Calculated properties

reaction Rh(CH2CHCH2)(CO)2(g) + 17/2 O3(g) → Rh(s) + 3 CO2(g) + 2 CO(g) + 17/2 O2(g) + 5/2 H2O(g) / ωB97M(2) with measured sublimation enthalpies (remark: the same calculation in ωB97M-V missed its lab check) / reaction enthalpy ΔH at T = 298 K: -33.93 eV
[1-10] asymmetric tilt Σ3 (11-1)/(-1-15) GB of Si (diamond structure) / DFT (r2SCAN) (remark: a lower structure may exist) / r$_{min}$(Si–Si): 2.30 angstrom
zinc-blende GaSb [F-43m], molybdenum at an interstitial site, optimal growth conditions for doping, Mo at -0.13 eV on a chemical-potential scale where the pure element is 0 / r2SCAN+rVV10 with HSE06 band edges (remark: an unsure finite-size correction; a lower state may be missing; the defect may not keep this charge in a larger cell; not checked against measurements) / defect formation energy ΔH$_D$,q (q = +3, E$_F$ = E$_V$): 3.38 eV
tetragonal rutile SnO$_2$, tin-site magnesium, charge +1, spin 3/2, about Cs symmetry, nucleus: O with 2 Sn at 2.16 to 2.18 Å and 1 Mg at 2.22 Å, with the most spin, mean of 3 alike / hybrid DFT (HSE06) (remark: a lower, rearranged state exists; the ground state is unsure) / p-projected spin magnetization within the atom's PAW sphere: 0.729 electrons
pyrite-type Bi$_2$Pt [Pa-3], after r2SCAN structural relaxation / hybrid DFT (HSE06) (remark: without dispersion, so weakly bound layers or chains may lie too far apart) / Fermi velocity averaged over the Fermi surface: 7.34 ×10⁵ m/s
hexagonal intermetallic Zr$_4$Al$_3$ [P6/mmm] / DFT (PBEsol) (remark: not checked against measurements) / electron-phonon coupling constant λ: 0.350 / λ$_{tr}$ (∥ a): 0.341 / transport electron-phonon coupling constant λ$_{tr}$ along c: 0.377 / ω$_{ln}$ (log-averaged phonon frequency): 19.0 meV
gaseous Ir(O)H2, name: dihydridooxoiridium / binary-encounter-Bethe (BEB) theory on Hartree-Fock orbitals with an ωB97M-V threshold (remark: not checked against measurements; Hartree-Fock's electronic state may differ from DFT's) / total electron ionization cross section at 10 eV: 0.00888 Å² / total electron ionization cross section at 12 eV: 0.189 Å² / total electron ionization cross section at 15 eV: 0.866 Å² / total electron ionization cross section at 20 eV: 2.49 Å² / total electron ionization cross section at 30 eV: 4.85 Å² / total electron ionization cross section at 50 eV: 6.79 Å²
amorphous InGaZnO4, O atom (bonded to 2 In and 1 Ga; 3.98 Å from the defect) at interstitial H (charge +1; as a hydroxyl; nearest metals Ga at 2.3 Å, In at 2.7 Å, In at 2.8 Å, Ga at 2.8 Å and In at 3.0 Å) / DFT (r2SCAN) (remark: such values missed their lab check; a learned potential made the glass; the sign means little, as η is near 1) / ¹⁷O QCC (C_Q): 3.71 MHz / quadrupolar asymmetry parameter η$_Q$: 0.97